| formula | system | method | remark | result |
|---|---|---|---|---|
| clean Co(0001) | surface Co atom (bonded to 9 Co, and to C of the adsorbate; 0.1 Å above the adsorbate-free surface's top heavy atom; one of 2 alike) beside reacted CoCp2 (split into C10H8Co (on Co) and 2 × H (on Co)), adsorbate coverage of 1.19 per nm² | r2SCAN on r2SCAN+rVV10 geometries | other products may be lower | initial-state Bader charge of Co (no core hole) 0.10 e; Q_Bader of Co (final state, incl. core-hole charge) -0.03 e; ground-state spin moment localized on Co 1.64 Bohr magnetons; Co local magnetic moment (spin part, with core hole) 0.37 Bohr magnetons |
| bare CoSi2(111), ending in a Si-Co-Si trilayer | surface Co atom (bonded to 7 Si, and to I of the adsorbate; 0.4 Å below the adsorbate-free surface's top heavy atom) beside intact adsorbed SiH2I2, coverage 0.91 per nm² | r2SCAN on r2SCAN+rVV10 geometries | at best metastable, as a reacted form is lower | initial-state Bader charge of Co (no core hole) -0.75 e; Q_Bader of Co (final state, incl. core-hole charge) -0.51 e |